La4PSbAs2 (Cmmm) / HSE06 / N(E) within ~0.2 eV of E_F 0.041 states/eV per atom
In4NAs3 (Pmm2), +1.5% equibiaxial strain in (001) / r²SCAN / N(E) within ~0.2 eV of E_F 0.026 states/eV per atom / total energy per atom referenced to zero strain 2.679 meV per atom / half-trace of the in-plane stress tensor (compression negative) 1.212 GPa
Zr3S3Se2Te (P3m1), +1.6% biaxial strain in the (0001) plane, other dimensions held / TM / N(E) within ~0.2 eV of E_F 0.221 states/eV per atom
NbPtS2Se2 (Pm), external pressure of 4 GPa / rev-vdW-DF2 / N(E) within ~0.2 eV of E_F 0.450 states/eV per atom
Mg-Pd-Cd compound MgPd5Cd2 (I4/mmm) / LDA / N(E) within ~0.2 eV of E_F 0.211 states/eV per atom
PtTa2S4Se2 (C2/m), external pressure of 3 GPa / r²SCAN+D3(BJ) / N(E) within ~0.2 eV of E_F 0.142 states/eV per atom
Ge2Ga2Te5 (P-3m1) / optB88-vdW / N(E) within ~0.2 eV of E_F 0.346 states/eV per atom
Fe-Ga-Tl compound Fe6GaTl (P4/mmm) / r²SCAN+SOC / N(E) within ~0.2 eV of E_F 0.577 states/eV per atom / largest local spin magnetic moment μ_spin 2.742 Bohr magnetons / magnitude of the largest atomic orbital magnetic moment 0.064 Bohr magnetons
barium iridium platinum selenide (Ba2IrPtSe6) (Fm-3m), external pressure of 6 GPa / LDA / N(E) within ~0.2 eV of E_F 1.018 states/eV per atom
Co-Ni-Pd compound CoNi2Pd (P4/mmm), +2% equibiaxial strain in (001) / BEEF-vdW / N(E) within ~0.2 eV of E_F 1.254 states/eV per atom / average v_F 2.732 10⁵ m/s / spin polarization near the Fermi level -71.38 % / largest local spin magnetic moment μ_spin 1.854 Bohr magnetons / E_MCA (positive: easy axis, negative: easy plane) -0.031 meV per atom / MCA energy density (+ easy axis, − easy plane) -0.399 MJ/m³
Ir-Ru compound IrRu (I4_1/amd) / OFR2 / N(E) within ~0.2 eV of E_F 0.903 states/eV per atom / average v_F 6.572 10⁵ m/s
tantalum niobium vanadium carbide (TaNbV2C3) (R3m) / r²SCAN / N(E) within ~0.2 eV of E_F 0.513 states/eV per atom